{"formula": "YAuAgAl", "sg": "Imm2", "xc": "r²SCAN", "V/N [Å^3/atom]": 19.5}
{"formula": "KGaAsH", "sg": "P3m1", "xc": "LDA", "V/N [Å^3/atom]": 19.9}
{"formula": "K2TaRuO6", "sg": "Fm-3m", "xc": "r²SCAN", "remark": "not the ground state; doubtful: the cells may be in different spin or electronic states, so their differences needn't come from the stated change", "V/N [Å^3/atom]": 12.3}
{"formula": "Pt2Au", "sg": "Fmmm", "xc": "PBEsol", "V/N [Å^3/atom]": 15.7}
{"formula": "Sn2TiS3Se3", "sg": "P3m1", "case": "at 2 GPa", "xc": "HSE06+D3(BJ)", "V/N [Å^3/atom]": 21.0}
{"formula": "MgTi3C", "sg": "Pm-3m", "xc": "PET-MAD-S 1.6 (machine-learned potential)", "V/N [Å^3/atom]": 15.3}
{"formula": "Zn2SiGePAs3", "sg": "P1", "xc": "r²SCAN+D3(BJ)-ATM", "V/N [Å^3/atom]": 21.1}
{"formula": "PbSb2S4", "sg": "R-3m", "xc": "rev-vdW-DF2", "V/N [Å^3/atom]": 25.4}